Computed values

C2 Ga1 Mo3 in P63/mmc by AM05 (remark: doubtful: it includes the strain energy of another functional's geometry) => ΔEf -0.09 eV per atom
Ge4 Ni2 Pt5 in P3m1 by MACE-MPA-0 (machine-learned potential) => ΔEf -0.31 eV per atom